Simulation summary

* AgGaP2O7 [#14]: r2SCAN mean Bader charge on silver atoms 0.77 e, mean Bader charge on gallium atoms 2.15 e, mean Bader charge on phosphorus atoms 3.89 e, mean Bader charge on oxygen atoms -1.53 e
* ScMgB4 [P6/mmm]: r2SCAN mean Bader charge on scandium atoms 1.61 e, mean Bader charge on magnesium atoms 1.68 e, mean Bader charge on boron atoms -0.82 e